First-principles data

Within LAK + Boltzmann transport, Al/Mo-terminated A15 Mo3Al(100) with a flat, clean surface (primitive surface mesh) (remark: the same calculation in r2SCAN missed its lab check on pure metals) is found to have a diffuseness 1 - p of electron scattering (share of drift momentum lost, 0 if specular) of 0.079, an added resistivity times thickness per surface of a thick film (averaged over current directions) of 2.71 μΩ cm nm, an added resistivity times thickness per surface of a thick film (current along the less resistive of two perpendicular surface axes) of 2.63 μΩ cm nm, an added resistivity times thickness per surface of a thick film (current along the more resistive of two perpendicular surface axes) of 2.78 μΩ cm nm, a diffuseness 1 - p of electron scattering (share of drift momentum lost, 0 if specular) (before relaxation) of 0.075 and an added resistivity times thickness per surface of a thick film (if it were fully diffuse) of 34.14 μΩ cm nm.